Q: What does r2SCAN+rVV10 give for H<sub>2</sub>O<sub>2</sub> on Si(111) terminated by one H atom per surface Si atom (coverage 0.87 per nm², reacted: split into 2 × OH (on Si), 1 O-O bond opened) (remark: not checked against measurements; other products may be lower)?
A: The ΔE<sub>ads</sub>, reactive, from the gas phase (exothermic < 0) is -4.33 eV.